{"compound": "non-crystalline InGaZnO4 carrying 6.9 OH per nm² of surface", "system": "Ga atom (in CH4GaO; bonded to C and O, and to 2 O of the surface) of the adsorbed product of the step O-GaMe2* + H2O → O-GaMe(OH)* + CH4 (earlier: GaMe3 binds at O-H and loses Me as CH4), coverage 0.86 × 10¹⁴ cm⁻²", "method": "r2SCAN on r2SCAN+rVV10 geometries", "remark": "one small patch, and a learned potential made the glass; the surface is metastable, as it has a lower form; the product may have lower forms", "ground-state Bader charge of Ga [e]": 1.67, "Bader charge of Ga with the core hole (hole charge included) [e]": 2.01, "change in adsorbate Bader electron population from the ground state to the core-hole state (overestimates electron transfer)": 0.36}
{"compound": "GaN", "system": "W interstitial, charge +4, atom: Ga with 4 N at 1.84 to 2.14 Å, 1 W at 2.42 Å and 3 Ga at 2.59 to 2.70 Å, 2.4 Å from the defect", "method": "r2SCAN", "ground-state Bader charge of Ga [e]": 1.47, "shift in the QTAIM atomic charge of Ga from its value in the defect-free crystal [e]": -0.14}